Crystal, Case, Theory, Remark, Result
"hydroxyl-terminated monoclinic HfO2 (-111) (terminal OH: 2.3 nm⁻², bridging OH: 2.3 nm⁻², H2O: 2.3 nm⁻²)", "surface O atom (bonded to H and 3 Hf; donating an H bond to O; 1.5 Å below the adsorbate-free surface's top heavy atom) beside reacted acetic acid (split into C2H3O2 (on Hf) and H (on O)), coverage 0.76 per nm²", r2SCAN+rVV10, other products may be lower, bond length O-H 1.00 Å; shortest bond length O-Hf 2.23 Å; longest bond length O-Hf 2.33 Å; hydrogen-bond length from H to its acceptor (donated to O) 1.63 Å
Pca21-phase HfO2 doped with 3.12% Y and 3.12% Sc (cation-site basis) and containing 1.56% compensating O vacancies (O-site basis), "stress-free, one quasi-random Hf30YScO63 cell, uniform polarization reversal through the tetragonal structure", HSE06 on r2SCAN+rVV10 geometries, -, calculated band gap (at the transition state) 5.58 eV
beta-N4Si3, "Fe incorporated on the Si sublattice, charge 0, spin 2, about Cs symmetry, nucleus: N with 3 Si at 1.73 to 1.74 Å, 4.45 Å from the atom with the most spin", r2SCAN on HSE06 geometries, the ground state is unsure; in a test radical the isotropic part was over 25% off the all-electron value, isotropic ¹⁴N hyperfine coupling a -0.36 MHz; axial ¹⁴N hyperfine coupling b (A∥ = a + 2b) -0.27 MHz
rutile O2Ti, "Ga incorporated on the Ti sublattice, charge 0, spin 1/2, about C1 symmetry, nucleus: O with 3 Ti at 1.92 to 2.04 Å, 2.74 Å from the atom with the most spin, mean of 2 alike", r2SCAN on HSE06 geometries, in a test radical the isotropic part was over 25% off the all-electron value, isotropic ¹⁷O hyperfine coupling a -4.66 MHz; axial ¹⁷O hyperfine coupling b (A∥ = a + 2b) -4.91 MHz
a-InGaZnO (In:Ga:Zn = 1:3:2), "Ga atom (neighbours O at 1.80, 1.83 and 1.89 Å; nearest metal Ga at 3.17 Å; 1.89 Å from the defect) with the most spin in its sphere at an O vacancy (charge +1; the missing O was bonded to 2 Ga and 1 Zn; nearest metals Ga at 1.9 Å, Zn at 2.0 Å, Ga at 2.2 Å, Ga at 3.7 Å and Zn at 3.9 Å)", HSE06 on r2SCAN geometries, not checked against measurements; a learned potential made the glass; this method's Ga and In couplings were 30 to 70% too small in two measured radicals; the isotropic part lacks core polarization; this form is never the stable one in HSE06, isotropic ⁶⁹Ga hyperfine coupling 879 MHz; principal ⁶⁹Ga hyperfine value (smallest in size) 827 MHz; principal ⁶⁹Ga hyperfine value (middle in size) 828 MHz; principal ⁶⁹Ga hyperfine value (largest in size) 983 MHz
ring-opening reaction of cyclo[CCHCHCHCHCH]* to adsorbed CHCHCHCCHCH over Ru(10-11), -, harmonic transition-state theory on optB88-vdW//rev-vdW-DF2, the same calculation in rev-vdW-DF2 missed its lab check on barriers, log10 of the forward rate constant in s⁻¹ (200 °C) 1.9; log10 of the forward rate constant in s⁻¹ (300 °C) 3.9; log10 of the forward rate constant in s⁻¹ (400 °C) 5.3; log10 of the backward rate constant in s⁻¹ (300 °C) 3.5
a shorted capacitor of wurtzite AlN (0001) between IrO2-ended SrIrO3(001) electrodes, "8 cation planes thick, cubic perovskite SrIrO3 strained to fit the film, single domain", r2SCAN+rVV10, not checked against measurements; an electrode reconstructed; an interface reacted, out-of-plane polarization in the film's middle as a share of the bulk's 99 %
a-InGaZnO4 at a low density of 5.24 g/cm³, "O atom (neighbours Ga at 1.88 Å (which has 4 O), In at 1.99 Å (4 O), Zn at 2.01 Å (4 O)), defect-free, quenched sample 3, 1 eV broadening, energy scale calibrated to ZnO's measured peak", r2SCAN with half a core hole, not checked against measurements; a learned potential made the glass, peak cross-section of the O K-edge absorption (1st of 2 peaks) 1.31 Mb; peak cross-section of the O K-edge absorption (2nd of 2 peaks) 0.57 Mb